Computed values

| crystal | case | method | remark | ¹⁷O quadrupole coupling constant (C_Q) [MHz] | quadrupolar asymmetry parameter ηQ |
|---|---|---|---|---|---|
| non-crystalline InGaZnO₄ | O atom (neighbours Ga at 1.76 Å (which has 4 O), In at 1.99 Å (4 O); 3.55 Å from the defect) at an O vacancy holding one H (charge -1; as H on metal; the missing O was bonded to 2 In and 1 Zn; nearest metals In at 1.9 Å, Zn at 2.2 Å, In at 2.2 Å, Ga at 3.3 Å and Ga at 3.6 Å) | HSE06 on r2SCAN geometries | such values missed their lab check; a learned potential made the glass; it may ionize in a larger cell; metals trap two of the electrons, and in HSE06 such forms are almost never as stable as charge +1; includes a lasting rearrangement of the glass | 5.70 | 0.73 |